[DFT (PBE)] Cu₂MnSnO₄ in I4̄2m: density = 5.601 g/cm³, mean distance to the nearest neighbour = 2.052 Å, lattice constant a = 4.854 Å, lattice constant c = 9.180 Å, mean distance from the O site to its 4 nearest neighbours = 2.065 Å